Computed values

HSE06 gives InSe2Tb (space group R-3m) (remark: 4f levels left out) a computed smallest direct band-gap energy Eg,dir of 2.04 eV and a computed band gap with SOC of 1.21 eV. r²SCAN predicts that C2O3Zr4 (space group R-3m) has a D_calc of 6.54 g/cm3, a signed distance to the hull of all other phases (positive above) of 157 meV/atom, an E_coh per atom of 7.38 eV per atom and an electronic density of states at the Fermi level N(EF) of 0.26 per eV per atom. r²SCAN predicts that Mg4O9Ta2 (space group P1) has a ΔEf of -3.06 eV per atom. HSE06 gives Ag8F48PoTa7 (space group Cmmm) a computed electronic band gap of 0.69 eV.